Calculated properties

PBEsol predicts that C4SiSn5 (Cm, #8) has a mean first-shell distance at the Sn site of 2.495 Å.
PBEsol predicts that BaH5RhSr (Imm2, #44) has a G_H of 22.72 GPa, an E_VRH of 57.46 GPa, a ν_H of 0.264, a polycrystalline longitudinal sound velocity of 3.869 km s⁻¹ and a transverse wave speed c_T in a polycrystalline solid of 2.189 km s⁻¹.
LDA gives RaCrS2 (P4/nmm) (+3% biaxial strain in the (001) plane) a strain-induced change in total energy of 21.27 meV atom⁻¹ and an average in-plane stress (tensile positive) of 4.570 GPa.
PBEsol gives IrLiSnZr (P4/nmm, #129) a D(E) averaged from about 0.4 eV below to about 0.4 eV above E_F of 0.540 states/eV per atom and a relative energy E_rel (reference: F-43m ordering) of 342.3 meV atom⁻¹.
PBEsol gives InPbSb (R3m, #160) (on the lattice of InSnSb) a D(E) averaged from about 0.2 eV below to about 0.2 eV above E_F of 0.452 states/eV per atom.
sX-LDA predicts that Mo3S3SeTe2 (Cm, #8) has a computed bandgap energy of 0.88 eV.
MACE-MPA-0 (machine-learned potential) gives AlGaNb2Zr2 (P4mm, #99) a relative energy E_rel (reference: P4/nmm ordering) of -0.141 meV atom⁻¹.
evGW0@r2SCAN predicts that Li2CaPH (Cmcm) has a computed bandgap energy of 2.60 eV.
r2SCAN gives trigonal BaSi2 (P-3m1) (-2% uniaxial strain along [1-100]) a D(E) averaged from about 0.2 eV below to about 0.2 eV above E_F of 0.277 states/eV per atom, an average Fermi velocity of 5.784 10⁵ m/s, a strain-induced change in total energy of 2.900 meV atom⁻¹ and a uniaxial stress σ (positive in tension) of -1.892 GPa.
r2SCAN predicts that silver thioarsenate (Pmn21, #31) (+4.5% shear strain between [100] and [010]) (remark: doubtful: the cell may not be fully relaxed) has a conduction-band effective mass of 0.17 m_e.
PBEsol+SOC gives CoIrRuTi (F-43m, #216) a D(E) averaged from about 0.2 eV below to about 0.2 eV above E_F of 1.833 states/eV per atom, a largest atomic spin magnetic moment of 1.518 Bohr magnetons and a maximum absolute m_orb over all atomic sites of 0.080 Bohr magnetons.
MACE-MPA-0 (machine-learned potential) gives Ag2Cr2Se6Ti (P-31m, #162) an atomic volume of 21.4 Å³/atom.
r2SCAN+rVV10 predicts that C2CrMo2 (R-3m, #166) has a D(E) averaged from about 0.2 eV below to about 0.2 eV above E_F of 0.493 states/eV per atom, a DOS spin polarization near E_F of -6.95 % and a largest atomic spin magnetic moment of 2.093 Bohr magnetons.
r2SCAN predicts that Ta7Mo (P4/mmm) (+2% biaxial strain in the (001) plane) has a strain along the (001) plane normal of -2.334 %.
HSE06 gives HfZrAg8 (C2/m) (+3.6% uniaxial strain along [100], other dimensions held) a D(E) averaged from about 0.2 eV below to about 0.2 eV above E_F of 0.389 states/eV per atom, a strain-induced change in total energy of 11.55 meV atom⁻¹ and a uniaxial stress σ (positive in tension) of 5.211 GPa.
PBEsol gives HfN3NbTi (P3m1, #156) an atomic volume of 10.4 Å³/atom.